SiO2(0001) (α-quartz, 9.7 geminal SiOH/nm²), etch step (*O)2SiCl2 + HCl(g) + H2O(g) → (*O)SiCl3 + *OH + H2O(g) (HCl breaking the Si-O back bond, with H2O as the proton's relay), A_cell = 1.44 nm² / transition-state theory on HSE06-D3(BJ)//r2SCAN+rVV10 (remark: r2SCAN+rVV10 missed its lab check on barriers; a lower path may exist; a proton is already shared or passed in the adsorbed state) / log10 of the rate constant of crossing the barrier in s⁻¹ (from the adsorbed state, 25 °C): -25.9 / log10 of the rate constant of crossing the barrier in s⁻¹ (from the adsorbed state, 250 °C): -10.0 / log10 of the rate constant of crossing the barrier in s⁻¹ (from the adsorbed state, 600 °C): -1.5